First-principles data

* monoclinic HfO8Ti3 (space group P2/m, no. 10), biaxial ε∥ = -1.5%, (100) plane: LDA computed band gap Eg 2.02 eV
* trigonal AlGaInP3 (space group P3m1, no. 156): PBEsol+D3(BJ) (remark: doubtful: it includes the strain energy of another functional's geometry) ΔEf -0.31 eV/atom
* cooperite (PtS), biaxial ε∥ = +1.5%, (100) plane: GFN1-xTB (tight binding) energy relative to the unstrained structure 3.563 meV atom⁻¹, average in-plane stress (tensile positive) 2.007 GPa
* rhombohedral GaN2Sc (space group R-3m, no. 166): PBE wavenumber of the lowest-lying optical phonon at the Brillouin zone centre (negative if imaginary) 53.03 cm-1, mean high-frequency relative permittivity 9.861
* CsCl-type RuZr: SCAN C44 75.74 GPa, Voigt-Reuss-Hill Poisson ratio ν_VRH 0.293, longitudinal acoustic velocity (polycrystalline average) 5.881 km s⁻¹, polycrystalline transverse sound velocity 3.183 km s⁻¹, θD from the mean sound velocity 410.2 K
* triclinic Cr6Mn5O16V (space group P1, no. 1): PBE+U lattice constant a 6.054 Å, unit-cell parameter b 6.071 Å, c 10.53 Å
* monoclinic CCa4I2Te (space group C2/m, no. 12): r2SCAN (remark: doubtful: it includes the strain energy of another functional's geometry) ΔEf -1.25 eV/atom
* tetragonal Al2O6ScY (space group P4/mmm, no. 123): PBE me* 0.72 m_0